Computed values

* Zr5Al3B (P6_3/mcm), compare: mixture: RPBE RPBE band gap 0.00 eV
* BeMnO2 (P-4m2), compare: mixture: RPBE RPBE band gap 1.75 eV
* YAuSn (P6_3mc), compare: structure: RPBE RPBE band gap 0.00 eV
* OsGe4P4 (P1), compare: mixture: RPBE RPBE band gap 0.86 eV
* NbAl4 (P4/nmm), compare: mixture: RPBE RPBE band gap 0.00 eV
* Zr6Pt16Si7 (Fm-3m), compare: mixture: RPBE RPBE band gap 0.00 eV
* Sr3Sc2Si3O12 (Ia-3d), compare: mixture: RPBE RPBE band gap 3.75 eV
* cubic rhodium silicide (P2_13), compare: structure: RPBE RPBE band gap 0.00 eV